First-principles data

1. wurtzite GaN [P6₃mc], Al–Be defect pair (Al_Ga–Beᵢ), charge state +2, Cs symmetry: PBEsol at r2SCAN's lattice (remark: further local modes may be missing) ⟨d(Be–N)⟩ over 3 N neighbors of the defect Be 1.684 Å, ⟨d(Al–N)⟩ over 2 N neighbors of the defect Al 1.853 Å